First-principles data

r2SCAN+rVV10 predicts that trigonal Nb3SeI3Br4 (space group P3m1, No. 156) (at 600 K) has a median group velocity of heat-carrying phonons along the direction of highest thermal conductivity of 1.7 km/s and a median phonon lifetime (heat-carrying modes, κ_max direction) of 9.5 ps.
r2SCAN predicts that Ba2CuF6 (space group Cmce) has an rms displacement of Ba along the a axis at 298 K of 0.100 Å, an rms displacement of Ba along the b axis at 298 K of 0.097 Å, an rms vibrational amplitude of barium in the c direction at 298 K of 0.104 Å, an rms displacement of Cu along the a axis at 298 K of 0.091 Å, an rms displacement of Cu along the b axis at 298 K of 0.093 Å and an rms vibrational amplitude of copper in the c direction at 298 K of 0.099 Å.
r2SCAN predicts that hexagonal CuAuAl2O4 (space group P-6m2, No. 187) (at 600 K) has a phononic part of the thermal conductivity of 15 W/m-K, a κL (isotopically pure) of 15 W/m-K, a lattice thermal conductivity including grain-boundary scattering (100 nm grains) of 11 W/m-K, a phonon thermal diffusivity Dph of 4.1 mm²/s, an isochoric heat capacity per unit volume of 3.59 MJ/(m³ K) and a mode-heat-capacity-weighted average anharmonic linewidth as a percentage of frequency of 3.1.
r2SCAN+rVV10 predicts that orthorhombic Ag2ZnI4 (space group Pmn21, No. 31) has a shortest Zn–I bond length of 2.61 Å and a shortest Ag–I bond length of 2.81 Å.